First-principles data

YAlN2 (R3m, no. 160) was studied in GGA-PBEsol, where its lowest Γ-point phonon frequency excluding acoustic modes (imaginary reported as negative) equals 131.2 cm-1, its direction-averaged optical dielectric constant equals 6.548, its long-wavelength index of refraction (isotropic average) equals 2.559 and its extraordinary minus ordinary refractive index equals -0.186.

Within Tersoff (force field), GeSi2 (P-3m1, no. 164) (-1% biaxial strain parallel to (0001)) is found to have a lowest Γ-point phonon frequency excluding acoustic modes (imaginary reported as negative) of 114.9 cm-1.

ordered Ge0.125Si0.875 (Amm2, no. 38) was studied in PET-OMAD-S (machine-learned potential), where its lowest Γ-point phonon frequency excluding acoustic modes (imaginary reported as negative) equals 80.74 cm-1.

aluminium niobate (AlNbO4) (Cmmm, no. 65) (uniaxial [001] strain of +1%) was studied in DFT-LDA, where its lowest Γ-point phonon frequency excluding acoustic modes (imaginary reported as negative) equals 24.53 cm-1, its direction-averaged optical dielectric constant equals 5.142 and its long-wavelength index of refraction (isotropic average) equals 2.268.

Within WC, WO3 (Pm-3m) (+1.6% biaxial strain in the (110) plane, other dimensions held) is found to have a lowest Γ-point phonon frequency excluding acoustic modes (imaginary reported as negative) of -320.5 cm-1.

Within PBE+D3(BJ), WNbS3Te (P3m1, no. 156) is found to have a lowest Γ-point phonon frequency excluding acoustic modes (imaginary reported as negative) of 28.70 cm-1.

Within r2SCAN+rVV10+SOC, trigonal tellurium (P3121, no. 152) (at a pressure of 1.5 GPa) is found to have a lowest Γ-point phonon frequency excluding acoustic modes (imaginary reported as negative) of 88.05 cm-1.

ordered In0.5Al0.5P0.5Sb0.5 (P3m1, no. 156) was studied in GGA-PBEsol, where its lowest Γ-point phonon frequency excluding acoustic modes (imaginary reported as negative) equals 46.24 cm-1.

BaWP2O8 (C2/m, no. 12) was studied in MACE-MPA-0 (machine-learned potential), where its lowest Γ-point phonon frequency excluding acoustic modes (imaginary reported as negative) equals 37.73 cm-1.

CuZn2O3 (P3m1, no. 156) was studied in SevenNet-0 (machine-learned potential), where its lowest Γ-point phonon frequency excluding acoustic modes (imaginary reported as negative) equals 40.50 cm-1.

Within GGA-PBE, KMgBi (P4/nmm, no. 129) (+2.25% [100]/[001] shear strain) is found to have a lowest Γ-point phonon frequency excluding acoustic modes (imaginary reported as negative) of 52.56 cm-1.

Within DFT-LDA, tetragonal Bi2Pd (uniaxial [110] strain of -2.4%) is found to have a lowest Γ-point phonon frequency excluding acoustic modes (imaginary reported as negative) of 38.10 cm-1.